compound  space group  functional  calculated Eg^dir [eV]
MgCu2SiSe3Te  Cm  PBEsol+U  1.137